Relaxed structures from a DFT study of Al(CH3CH(CH2)CH3)(acac) adsorbed on Al/Ru-terminated RuAl(110)

They can include metastable forms and reference structures, such as a clean host or a free molecule. Learned potentials proposed many of the starting structures, and made any amorphous part.

A slab (Al57C9H16O2Ru56), relaxed in rev-vdW-DF2 with the first 56 atoms held:
140
Lattice="14.6617 0 0 -4.8872 12.0953 0 0 0 25" pbc="T T F"
Al 3.665 0 6
Al 10.996 0 6
Ru 1.222 0.864 6
Ru 8.553 0.864 6
Al 6.109 1.728 6
Al 13.44 1.728 6
Ru 3.665 2.592 6
Ru 10.996 2.592 6
Al 1.222 3.456 6
Al 8.553 3.456 6
Ru -1.222 4.32 6
Ru 6.109 4.32 6
Al 3.665 5.184 6
Al 10.996 5.184 6
Ru 1.222 6.048 6
Ru 8.553 6.048 6
Al -1.222 6.912 6
Al 6.109 6.912 6
Ru 3.665 7.776 6
Ru 10.996 7.776 6
Al 1.222 8.639 6
Al 8.553 8.639 6
Ru -1.222 9.503 6
Ru 6.109 9.503 6
Al -3.665 10.367 6
Al 3.665 10.367 6
Ru 1.222 11.231 6
Ru 8.553 11.231 6
Al 0 0 8.116
Al 7.331 0 8.116
Ru 4.887 0.864 8.116
Ru 12.218 0.864 8.116
Al 2.444 1.728 8.116
Al 9.774 1.728 8.116
Ru 0 2.592 8.116
Ru 7.331 2.592 8.116
Al 4.887 3.456 8.116
Al 12.218 3.456 8.116
Ru 2.444 4.32 8.116
Ru 9.774 4.32 8.116
Al 0 5.184 8.116
Al 7.331 5.184 8.116
Ru -2.444 6.048 8.116
Ru 4.887 6.048 8.116
Al 2.444 6.912 8.116
Al 9.774 6.912 8.116
Ru 0 7.776 8.116
Ru 7.331 7.776 8.116
Al -2.444 8.639 8.116
Al 4.887 8.639 8.116
Ru 2.444 9.503 8.116
Ru 9.774 9.503 8.116
Al 0 10.367 8.116
Al 7.331 10.367 8.116
Ru -2.444 11.231 8.116
Ru 4.887 11.231 8.116
Al 3.685 0.019 10.167
Al 11 0.002 10.2
Ru 8.551 0.86 10.207
Al 6.108 1.733 10.199
Ru 3.652 2.594 10.247
Ru 10.989 2.592 10.213
Al 8.541 3.446 10.207
Al 1.231 3.48 10.21
Ru -1.225 4.308 10.2
Ru 6.103 4.32 10.216
Al 3.665 5.184 10.216
Al 10.991 5.186 10.208
Ru 8.545 6.037 10.206
Ru 1.23 6.065 10.192
Al -1.225 6.9 10.202
Al 6.114 6.911 10.205
Ru 3.679 7.775 10.21
Ru 10.995 7.769 10.209
Al 8.55 8.627 10.205
Al 1.248 8.65 10.207
Ru -1.2 9.482 10.21
Ru 6.108 9.5 10.202
Al -3.675 10.355 10.187
Al 3.669 10.368 10.211
Ru 1.227 11.234 10.204
Ru 8.549 11.225 10.235
Ru 1.213 0.896 10.307
Al 13.409 1.707 10.26
Ru -2.386 11.204 12.238
Ru 4.899 0.859 12.287
Al 9.756 1.727 12.332
Ru 7.309 2.58 12.308
Al 12.165 3.487 12.303
Ru 9.749 4.296 12.303
Ru 2.436 4.353 12.307
Al 7.32 5.166 12.344
Al -0.014 5.259 12.271
Ru 4.904 6.065 12.3
Ru 12.211 6.053 12.297
Al 2.454 6.929 12.332
Al 9.764 6.851 12.339
Ru 0.015 7.809 12.284
Ru 7.337 7.756 12.304
Al -2.417 8.625 12.338
Al 4.905 8.656 12.347
Ru 9.813 9.396 12.299
Ru 2.472 9.508 12.318
Al 7.336 10.331 12.305
Al 0.052 10.381 12.35
Ru 4.929 11.251 12.29
Al 9.771 11.982 12.308
Al 2.467 12.087 12.339
Ru -0.05 2.725 12.387
Al 4.87 3.464 12.358
Ru 12.226 0.874 12.483
Al 2.45 1.705 12.513
O 9.576 11.939 14.187
C 13.466 0.882 14.325
O 1.852 1.615 14.385
C 0.808 2.577 14.407
C -0.578 2.215 14.462
H 2.161 4.29 14.512
Al -3.241 11.851 14.522
H 13.433 2.963 14.928
H 10.283 9.205 14.976
C 1.3 3.833 15.075
H -1.752 9.025 15.107
H 0.514 4.594 15.168
H 7.119 11.633 15.224
C 12.47 0.514 15.415
H 11.678 1.27 15.504
H 1.706 3.594 16.075
C 10.263 9.169 16.087
C -1.891 8.912 16.195
H 13.007 0.459 16.383
H -2.018 7.838 16.405
H 10.108 8.115 16.367
H 9.386 9.748 16.416
C -2.916 11.221 16.371
H -0.962 9.251 16.679
C -3.096 9.723 16.673
H -1.92 11.563 16.704
H -3.653 11.813 16.952
H -3.159 9.599 17.773

A slab (Al57C9H16O2Ru56), relaxed in rev-vdW-DF2 with the first 56 atoms held:
140
Lattice="14.6617 0 0 -4.8872 12.0953 0 0 0 25" pbc="T T F"
Al 3.665 0 6
Al 10.996 0 6
Ru 1.222 0.864 6
Ru 8.553 0.864 6
Al 6.109 1.728 6
Al 13.44 1.728 6
Ru 3.665 2.592 6
Ru 10.996 2.592 6
Al 1.222 3.456 6
Al 8.553 3.456 6
Ru -1.222 4.32 6
Ru 6.109 4.32 6
Al 3.665 5.184 6
Al 10.996 5.184 6
Ru 1.222 6.048 6
Ru 8.553 6.048 6
Al -1.222 6.912 6
Al 6.109 6.912 6
Ru 3.665 7.776 6
Ru 10.996 7.776 6
Al 1.222 8.639 6
Al 8.553 8.639 6
Ru -1.222 9.503 6
Ru 6.109 9.503 6
Al -3.665 10.367 6
Al 3.665 10.367 6
Ru 1.222 11.231 6
Ru 8.553 11.231 6
Al 0 0 8.116
Al 7.331 0 8.116
Ru 4.887 0.864 8.116
Ru 12.218 0.864 8.116
Al 2.444 1.728 8.116
Al 9.774 1.728 8.116
Ru 0 2.592 8.116
Ru 7.331 2.592 8.116
Al 4.887 3.456 8.116
Al 12.218 3.456 8.116
Ru 2.444 4.32 8.116
Ru 9.774 4.32 8.116
Al 0 5.184 8.116
Al 7.331 5.184 8.116
Ru -2.444 6.048 8.116
Ru 4.887 6.048 8.116
Al 2.444 6.912 8.116
Al 9.774 6.912 8.116
Ru 0 7.776 8.116
Ru 7.331 7.776 8.116
Al -2.444 8.639 8.116
Al 4.887 8.639 8.116
Ru 2.444 9.503 8.116
Ru 9.774 9.503 8.116
Al 0 10.367 8.116
Al 7.331 10.367 8.116
Ru -2.444 11.231 8.116
Ru 4.887 11.231 8.116
Al 3.667 0.011 10.206
Al 10.998 0.003 10.22
Ru 1.214 0.879 10.211
Ru 8.553 0.86 10.206
Al 6.112 1.734 10.203
Ru 3.667 2.604 10.197
Ru 11.016 2.585 10.23
Al 8.556 3.45 10.197
Ru 6.115 4.326 10.199
Al 3.667 5.185 10.217
Al 10.958 5.164 10.162
Ru 1.223 6.031 10.232
Ru 8.543 6.054 10.207
Al -1.193 6.945 10.179
Al 6.105 6.915 10.205
Ru 3.664 7.78 10.205
Ru 10.972 7.8 10.217
Al 1.215 8.636 10.209
Al 8.53 8.645 10.201
Ru -1.226 9.517 10.21
Ru 6.095 9.504 10.204
Al -3.667 10.385 10.2
Al 3.659 10.369 10.207
Ru 1.225 11.236 10.206
Ru 8.542 11.234 10.198
Al 13.449 1.734 10.269
Al 1.213 3.45 10.269
Ru -1.22 4.316 10.308
Ru 12.181 6.06 12.196
Ru 4.924 0.868 12.3
Al 2.503 1.674 12.29
Al 9.789 1.717 12.313
Ru 7.356 2.588 12.299
Al 4.932 3.454 12.308
Ru 2.511 4.284 12.346
Ru 9.725 4.339 12.286
Al 7.305 5.182 12.341
Ru 4.894 6.066 12.295
Al 2.438 6.91 12.31
Ru -0.016 7.836 12.325
Ru 7.321 7.768 12.304
Al -2.447 8.64 12.348
Al 4.881 8.639 12.349
Ru 2.444 9.498 12.294
Ru 9.781 9.469 12.285
Al 7.332 10.332 12.316
Al 0.018 10.4 12.338
Ru -2.425 11.21 12.297
Ru 4.879 11.214 12.294
Al -4.853 12.026 12.289
Al 2.461 12.09 12.345
Ru 12.233 0.801 12.352
Al 12.155 3.465 12.415
Al 0.013 5.252 12.384
Al 9.745 6.899 12.364
Ru 0.087 2.469 12.6
H 2.804 4.598 14.249
H 11.836 0.676 14.263
O -0.005 5.005 14.313
O 12.407 3.46 14.368
C 0.699 3.792 14.422
C 13.308 2.378 14.451
Al -1.862 5.299 14.478
H -0.264 7.718 14.627
C 0.013 2.597 14.779
C 12.633 1.134 14.947
C 2.093 4.008 14.928
H 13.351 0.349 15.209
H 2.587 3.069 15.202
H 0.57 1.798 15.274
H -2.56 8.221 15.359
C -0.449 8.046 15.684
H -0.213 9.12 15.727
H 12.018 1.389 15.828
H 2.051 4.679 15.805
C -1.889 7.762 16.115
C -2.198 6.255 16.172
H 0.278 7.502 16.31
H 11.416 6.099 16.485
H -1.566 5.781 16.95
H -2.014 9.534 17.396
C -2.18 8.446 17.456
H -3.222 8.275 17.766
H -1.524 8.046 18.247

A slab (Al57C9H16O2Ru56), relaxed in rev-vdW-DF2 with the first 56 atoms held:
140
Lattice="14.6617 0 0 -4.8872 12.0953 0 0 0 25" pbc="T T F"
Al 3.665 0 6
Al 10.996 0 6
Ru 1.222 0.864 6
Ru 8.553 0.864 6
Al 6.109 1.728 6
Al 13.44 1.728 6
Ru 3.665 2.592 6
Ru 10.996 2.592 6
Al 1.222 3.456 6
Al 8.553 3.456 6
Ru -1.222 4.32 6
Ru 6.109 4.32 6
Al 3.665 5.184 6
Al 10.996 5.184 6
Ru 1.222 6.048 6
Ru 8.553 6.048 6
Al -1.222 6.912 6
Al 6.109 6.912 6
Ru 3.665 7.776 6
Ru 10.996 7.776 6
Al 1.222 8.639 6
Al 8.553 8.639 6
Ru -1.222 9.503 6
Ru 6.109 9.503 6
Al -3.665 10.367 6
Al 3.665 10.367 6
Ru 1.222 11.231 6
Ru 8.553 11.231 6
Al 0 0 8.116
Al 7.331 0 8.116
Ru 4.887 0.864 8.116
Ru 12.218 0.864 8.116
Al 2.444 1.728 8.116
Al 9.774 1.728 8.116
Ru 0 2.592 8.116
Ru 7.331 2.592 8.116
Al 4.887 3.456 8.116
Al 12.218 3.456 8.116
Ru 2.444 4.32 8.116
Ru 9.774 4.32 8.116
Al 0 5.184 8.116
Al 7.331 5.184 8.116
Ru -2.444 6.048 8.116
Ru 4.887 6.048 8.116
Al 2.444 6.912 8.116
Al 9.774 6.912 8.116
Ru 0 7.776 8.116
Ru 7.331 7.776 8.116
Al -2.444 8.639 8.116
Al 4.887 8.639 8.116
Ru 2.444 9.503 8.116
Ru 9.774 9.503 8.116
Al 0 10.367 8.116
Al 7.331 10.367 8.116
Ru -2.444 11.231 8.116
Ru 4.887 11.231 8.116
Al 10.996 0.023 10.204
Ru 1.216 0.863 10.21
Ru 8.537 0.862 10.221
Al 6.118 1.724 10.216
Al 13.433 1.737 10.202
Ru 3.652 2.578 10.195
Ru 10.986 2.616 10.227
Al 1.217 3.452 10.21
Ru -1.221 4.327 10.205
Ru 6.106 4.314 10.209
Al 3.667 5.191 10.219
Al 10.998 5.181 10.211
Ru 1.223 6.042 10.209
Ru 8.562 6.045 10.211
Al -1.21 6.918 10.207
Al 6.095 6.926 10.222
Ru 3.666 7.777 10.225
Ru 11.011 7.784 10.202
Al 1.223 8.635 10.212
Al 8.565 8.664 10.185
Ru -1.222 9.504 10.212
Ru 6.093 9.528 10.219
Al -3.671 10.367 10.219
Al 3.648 10.367 10.2
Ru 1.212 11.228 10.213
Ru 8.552 11.242 10.212
Al -1.232 12.088 10.2
Al 8.555 3.442 10.313
Al 7.289 5.186 12.2
Ru 4.863 0.847 12.283
Ru 12.24 0.87 12.303
Al 2.431 1.72 12.343
Al 9.788 1.701 12.289
Ru -0.009 2.575 12.307
Al 4.874 3.422 12.261
Al 12.233 3.472 12.313
Ru 2.446 4.299 12.297
Al 0.006 5.175 12.333
Ru -2.429 6.061 12.279
Ru 4.861 6.082 12.339
Al 2.437 6.897 12.333
Al 9.799 6.926 12.281
Ru 0.004 7.779 12.312
Ru 7.406 7.783 12.296
Al 4.922 8.633 12.345
Ru 2.462 9.498 12.309
Ru 9.771 9.497 12.33
Al 0.007 10.358 12.344
Al 7.333 10.396 12.329
Ru -2.433 11.228 12.306
Ru 4.878 11.22 12.29
Al -4.87 12.078 12.347
Al 2.423 12.093 12.333
Al -2.443 8.646 12.35
Ru 7.308 2.572 12.521
Ru 9.814 4.288 12.507
O 6.6 5.106 14.038
C 6.654 3.695 14.351
O 9.23 5.247 14.427
C 7.961 3.133 14.533
C 9.238 3.876 14.531
Al 7.8 6.51 14.471
H 4.554 3.619 14.922
H 9.162 9.287 14.867
H 7.991 2.21 15.123
H 10.479 2.283 15.328
C 5.543 3.31 15.298
H 11.26 3.891 15.291
H 5.527 2.222 15.455
C 10.313 3.362 15.463
H 10.495 7.254 15.69
C 8.886 9.502 15.923
H 7.913 10.018 15.901
H 5.699 3.815 16.269
C 7.688 7.278 16.293
H 9.64 10.199 16.32
H 6.72 7.802 16.379
H 9.998 3.539 16.509
C 10.194 7.508 16.72
C 8.833 8.21 16.741
H 7.63 6.409 16.979
H 10.977 8.155 17.143
H 10.174 6.572 17.3
H 8.63 8.504 17.79

A slab (Al57C9H16O2Ru56), relaxed in rev-vdW-DF2 with the first 56 atoms held:
140
Lattice="14.6617 0 0 -4.8872 12.0953 0 0 0 25" pbc="T T F"
Al 3.665 0 6
Al 10.996 0 6
Ru 1.222 0.864 6
Ru 8.553 0.864 6
Al 6.109 1.728 6
Al 13.44 1.728 6
Ru 3.665 2.592 6
Ru 10.996 2.592 6
Al 1.222 3.456 6
Al 8.553 3.456 6
Ru -1.222 4.32 6
Ru 6.109 4.32 6
Al 3.665 5.184 6
Al 10.996 5.184 6
Ru 1.222 6.048 6
Ru 8.553 6.048 6
Al -1.222 6.912 6
Al 6.109 6.912 6
Ru 3.665 7.776 6
Ru 10.996 7.776 6
Al 1.222 8.639 6
Al 8.553 8.639 6
Ru -1.222 9.503 6
Ru 6.109 9.503 6
Al -3.665 10.367 6
Al 3.665 10.367 6
Ru 1.222 11.231 6
Ru 8.553 11.231 6
Al 0 0 8.116
Al 7.331 0 8.116
Ru 4.887 0.864 8.116
Ru 12.218 0.864 8.116
Al 2.444 1.728 8.116
Al 9.774 1.728 8.116
Ru 0 2.592 8.116
Ru 7.331 2.592 8.116
Al 4.887 3.456 8.116
Al 12.218 3.456 8.116
Ru 2.444 4.32 8.116
Ru 9.774 4.32 8.116
Al 0 5.184 8.116
Al 7.331 5.184 8.116
Ru -2.444 6.048 8.116
Ru 4.887 6.048 8.116
Al 2.444 6.912 8.116
Al 9.774 6.912 8.116
Ru 0 7.776 8.116
Ru 7.331 7.776 8.116
Al -2.444 8.639 8.116
Al 4.887 8.639 8.116
Ru 2.444 9.503 8.116
Ru 9.774 9.503 8.116
Al 0 10.367 8.116
Al 7.331 10.367 8.116
Ru -2.444 11.231 8.116
Ru 4.887 11.231 8.116
Ru 8.56 0.848 10.211
Ru 1.222 0.869 10.205
Al 6.108 1.718 10.205
Al 13.438 1.725 10.22
Ru 3.664 2.586 10.207
Ru 11.007 2.59 10.197
Al 8.552 3.436 10.2
Al 1.231 3.457 10.207
Ru -1.206 4.32 10.204
Ru 6.111 4.308 10.209
Al 3.666 5.185 10.201
Al 11.022 5.18 10.2
Ru 1.222 6.046 10.206
Ru 8.579 6.021 10.217
Al -1.22 6.908 10.205
Al 6.088 6.887 10.172
Ru 3.666 7.792 10.232
Ru 11.003 7.771 10.207
Al 1.222 8.639 10.217
Al 8.582 8.655 10.171
Ru -1.227 9.497 10.199
Al -3.669 10.374 10.196
Ru 1.219 11.22 10.197
Ru 8.533 11.237 10.231
Al -1.226 12.088 10.202
Ru 6.104 9.509 10.307
Al 3.672 10.372 10.269
Al 6.1 12.09 10.27
Ru 7.364 7.74 12.218
Al 7.271 0.048 12.29
Al 14.647 0.012 12.309
Ru 4.85 0.858 12.298
Al 2.428 1.735 12.345
Al 9.739 1.8 12.288
Ru 0.011 2.61 12.293
Ru 7.31 2.606 12.3
Al 4.87 3.421 12.345
Al 12.219 3.491 12.313
Ru 2.451 4.33 12.299
Ru 9.771 4.355 12.28
Al 0.009 5.183 12.349
Ru 4.907 5.985 12.292
Ru -2.432 6.055 12.305
Al 2.453 6.913 12.314
Ru -0.005 7.756 12.295
Al -2.414 8.64 12.34
Ru 2.381 9.534 12.348
Ru 9.829 9.482 12.285
Al -0.041 10.367 12.309
Ru -2.467 11.235 12.3
Ru 12.202 0.932 12.352
Al 7.335 5.17 12.351
Al 9.805 6.924 12.367
Al 4.887 8.569 12.39
Al 7.397 10.344 12.4
Ru 4.797 11.356 12.599
H 12.603 1.079 14.254
O 4.914 8.819 14.315
H 2.105 9.22 14.256
O 7.152 10.384 14.329
C 4.206 10.034 14.427
C 6.25 11.462 14.437
Al 6.772 8.539 14.51
C 4.889 11.231 14.78
C 11.813 0.608 14.938
C 2.811 9.816 14.934
H 5.924 5.675 15.143
H 11.094 1.388 15.215
H 2.316 10.757 15.2
H 4.331 12.026 15.279
H 12.437 0.344 15.811
H 7.511 5.181 15.776
H 2.852 9.152 15.816
C 6.495 5.487 16.074
H 8.368 7.605 16.219
C 7.303 7.888 16.306
H 4.5 7.357 16.401
H 6.015 4.637 16.583
C 6.512 6.737 16.954
H 7.281 8.776 16.967
C 5.083 7.152 17.313
H 4.566 6.355 17.868
H 7.023 6.468 17.9
H 5.073 8.061 17.936
